First-principles data

1. a single Si adatom on Ag(111): transition-state theory on r2SCAN+rVV10 (remark: this method missed its lab check on barriers; only a scale, as the barrier is under 3 kT) adatom hop rate per path along the easy diffusion direction at 100 °C 2.6e+11 s⁻¹, adatom hop rate per path along the easy diffusion direction at 250 °C 5.5e+11 s⁻¹, adatom hop rate per path along the easy diffusion direction at 400 °C 8.3e+11 s⁻¹
2. fluorite-type PtAl2 (space group No. 225), r2SCAN structure: PBEsol + Boltzmann transport with a constant mean free path (remark: the same calculation in r2SCAN missed its lab check) nH(295 K) from the magnitude of the mean Hall coefficient 12.2 ×10²² cm⁻³, ratio of Hall mobility to mean free path (in nm) at 295 K 0.624 cm²/Vs
3. m-phase HfO2(010) film between TiN(001) contacts with 3.7 added oxygen atoms per square nanometer, Ti atom (bonded to 1 O at 1.92 Å, 4 N at 1.94 to 2.13 Å and 1 F at 2.33 Å; bonded to the added F; in the electrode's outer plane) at F on N's site (in the electrode's outer plane) in a stack: r2SCAN ΔSCF (remark: atoms' shifts narrowly missed their lab check; one small model of the interface) XPS binding energy of Ti 2p3/2 with respect to the Fermi level, calibrated to a single experimental line 455.58 eV, Ti 2p core-electron binding energy (CEBE) minus its mean inside the electrode without the defect 0.61 eV
4. an isolated pair of neutral H and Li atoms, lowest electronic state found, relative to the separate atoms: scalar-relativistic r2SCAN (remark: not checked against measurements) interaction energy at a separation of 0.05 Å 691.8 eV, interaction energy at a separation of 0.07 Å 451.5 eV, interaction energy at a separation of 0.1 Å 277.1 eV, interaction energy at a separation of 0.125 Å 199.6 eV, interaction energy at a separation of 0.15 Å 150.7 eV, interaction energy at a separation of 0.2 Å 94.61 eV
5. CoSi2(111) without adsorbates, its outer trilayer consisting of one Co plane between two Si planes, reacted SiH3(NMe2) (split into C2H8NSi (on Co and Si) and H (on Co and Si)), coverage 0.91 per nm²: r2SCAN on r2SCAN+rVV10 geometries (remark: other products may be lower) Φ_(surface+adsorbate) 4.26 eV
6. gas-phase ligand exchange Rh(acac)(cod) + Si2H6 → RhH(cod) + CH3C(O)CHC(CH3)OSiH2SiH3, acac: acetylacetonate, cod: 1,5-cyclooctadiene: transition-state theory with Eckart tunneling on r2SCAN-D4//ωB97X-D3(BJ) (remark: not checked against measurements) log10 of the high-pressure-limit rate constant (cm³ molecule⁻¹ s⁻¹) at 100 °C -29.9, log10 of the high-pressure-limit rate constant (cm³ molecule⁻¹ s⁻¹) at 200 °C -25.1, log10 of the high-pressure-limit rate constant (cm³ molecule⁻¹ s⁻¹) at 300 °C -22.3, log10 of the high-pressure-limit rate constant (cm³ molecule⁻¹ s⁻¹) at 400 °C -20.9
7. amorphous In-Ga-Zn oxide (In:Ga:Zn = 1:2:1), In atom (bonded to 5 O; to 6 O without the defect; 3.83 Å from the defect) at interstitial H (charge -1; as a hydroxyl; nearest metals Ga at 2.3 Å, In at 2.5 Å, Ga at 2.6 Å, In at 2.8 Å and Ga at 2.9 Å): HSE06 on r2SCAN geometries (remark: such values missed their lab check, which had only other elements; a learned potential made the glass; it may ionize in a larger cell; metals trap two of the electrons, and in HSE06 such forms are almost never as stable as charge +1; includes a lasting rearrangement of the glass) indium-115 quadrupolar coupling C_Q 191 MHz
8. hafnon (HfSiO4), Sn on the Hf site (SnHf), in its lowest form at each charge: DD-r2SCAN (remark: the supercell may bias an open shell's anisotropy; not checked against measurements) linear strain dependence of the formation energy under in-plane biaxial tension on (001), defect charge +1, Fermi level pinned at the valence band edge 62 meV/%, strain derivative of the defect formation energy for uniaxial stress along [100] (tensile strain positive), charge state +1, EF at the VBM, minimum over defect orientations 15 meV/%, formation energy change per unit tensile strain under [100] uniaxial stress, highest value over orientations, q = +1, EF at the valence band maximum 44 meV/%
9. excess B atom in non-crystalline Ti37Al27C36, relaxed from the largest voids, mean over sites: PBEsol on r2SCAN geometries (remark: the same calculation in r2SCAN missed its lab check; a learned potential made the glass; the glass settled further at some sites; single hops understate the barrier to diffusion) smallest single-jump activation barrier 1.20 eV, solution energy at the saddle point of the lowest-barrier hop, relative to bulk B 1.11 eV
10. amorphous mixed oxide of indium, gallium and zinc in the atomic proportions 4:1:1, O atom (bonded to 3 In and 1 Zn; 2.58 Å from the defect) at an O vacancy holding one H (charge -1; as H on metal; the missing O was bonded to 3 In and 1 Zn; nearest metals Zn at 1.6 Å, In at 2.1 Å, In at 2.2 Å, In at 3.6 Å and In at 3.7 Å): r²SCAN (remark: not checked against measurements; a learned potential made the glass; it may ionize in a larger cell; metals trap two of the electrons, and in HSE06 such forms are almost never as stable as charge +1; includes a lasting rearrangement of the glass; without the cell's charged background, about 0.2 eV higher per unit of positive charge; with the core hole its sign may differ) initial-state oxygen 1s core-electron binding energy minus its mean value in the film without defects 0.42 eV, O 1s binding energy shift in the initial-state approximation, relative to the same atom without the defect 0.24 eV
11. model SiOCH: methylated a-SiO2, 2.8 Si-CH3 nm⁻², 1.4 OH nm⁻², reaction CF3COOH → C2HO2F3(CH3)* (in which the surface's Si-C bond parts, with what it took from the surface in brackets), 1.45 nm² cell: r2SCAN+rVV10 (remark: this method missed its lab check on barriers; one patch of a glass that a learned potential made; the slab may have a lower form) activation barrier from the adsorbed state 2.68 eV, transition-state energy relative to the separated reactants 1.85 eV
12. InGaZnO4 (amorphous, quench rate = 3 K/ps), O atom (bonded to 2 In and 1 Zn; 3.14 Å from the defect) at an O vacancy holding one H (charge +1; as H on metal; the missing O was bonded to 3 Ga; nearest metals Ga at 1.6 Å, Ga at 2.1 Å, Ga at 2.7 Å, Ga at 2.8 Å and In at 3.3 Å): HSE06 on r2SCAN geometries (remark: such values missed their lab check; a learned potential made the glass; includes a lasting rearrangement of the glass) C_Q (e²qQ/h) of ¹⁷O 4.84 MHz
13. single Ru dopant replacing a host atom 4.6 Å under the Mo(100) surface: r2SCAN+rVV10 on rescaled rev-vdW-DF2 geometries (remark: the same calculation in rev-vdW-DF2 missed its lab check on pure metals) substitution energy of Ru for Mo relative to bulk Ru and bulk Mo 0.41 eV
14. HfO2(-111) (monoclinic, hydroxylated, 2.3 terminal OH nm⁻² + 2.3 bridging OH nm⁻²), surface Hf atom (bonded to 6 O, and to Co of the adsorbate; 1.6 Å below the adsorbate-free surface's top heavy atom) beside intact adsorbed CoCp(CO)2, coverage 0.76 per nm²: r2SCAN+rVV10 (remark: a bond of the surface opens) d_min(Hf–O) 2.06 Å, longest Hf–O bond 2.30 Å, Hf(surface)-Co(adsorbate) bond distance 3.10 Å
15. 4H-SiC, interstitial N atom (N_i), in its lowest form at each charge: DD-r2SCAN (remark: not checked against measurements) (0/−1) thermodynamic transition level above the valence band edge 2.26 eV, rate of change with pressure of ET − EV for the (0/-1) level -4 meV/GPa, pressure coefficient of the energy separation from the (0/-1) level up to the CBM 7 meV/GPa
16. IrAl (space group No. 221), suspended (110)-oriented film, 2.33 nm in thickness,, 11 atomic layers, 300 K, current along [001]: PBEsol + non-self-consistent spin-orbit coupling on rescaled r2SCAN geometries (remark: not checked against measurements) ballistic conductance per width G/W at -0.2 eV relative to the Fermi level 14.3 G₀/nm, ballistic conductance per width G/W at -0.1 eV relative to the Fermi level 13.1 G₀/nm, ballistic conductance per width G/W at +0.1 eV relative to the Fermi level 12.5 G₀/nm, ballistic conductance per width G/W at +0.2 eV relative to the Fermi level 13.5 G₀/nm